Computed values

HSE06 gives LaAsO₃ (#11) a theoretical band gap of 3.96 eV.

r2SCAN gives ThTiN₂(101) (#62) a surface energy of 1.89 J/m².

HSE06 predicts that copper aluminium disulphide (#115) has a theoretical band gap of 2.76 eV. Measurements on CuAlS2 (chalcopyrite, I-42d) find a band gap of 3.5 eV.

r2SCAN+rVV10 gives BiAs₃O₆ (#19) a bulk modulus of 30 GPa.

r2SCAN gives CaMg₂AsP (#156) a volume of 22.3 Å³ per atom.

HSE06 gives sodium lanthanum titanate (#155) a formation energy of -3.16 eV per atom.

r2SCAN predicts that Sc8RhTi31N40 (P4/m) has a density of 5.29 g/cm³, an energy above competing phases of 44 meV/atom, a cohesive energy of 6.59 eV/atom and a states at Fermi level of 0.38 per eV per atom.

r2SCAN gives Sr₄Nb₅O₁₅(111) (#12) a surface energy of 1.16 J/m².

PBEsol predicts that Ca₇CuZn₈O₁₆ (#31) has a bulk modulus of 108 GPa.

r2SCAN+rVV10 gives CaYO₂ (#123) a bulk modulus of 146 GPa.

RPBE gives the (001) surface of Zr2AgH3 (P4/nmm) an adsorption energy of H by RPBE of -0.11 eV, an adsorption energy of N by RPBE of -0.44 eV and an adsorption energy of H less that of N by RPBE of 0.34 eV.

r2SCAN gives CsMgP (#129) a formation energy of -0.79 eV per atom.

r2SCAN predicts that Pt2SnSb (P-6m2) has a shear modulus of 43 GPa and a Young's modulus of 117 GPa.

r2SCAN+rVV10 gives RbAgHfTe₂S (#11) a theoretical band gap of 0.28 eV.

r2SCAN predicts that Ce₂Y₂UO₁₀ (#166) has a magnetic moment of 0.00 μB per atom.

r2SCAN predicts that CrMnFeAl₃Si₃(001) (#12) (no spin) has a work function of 3.10 eV.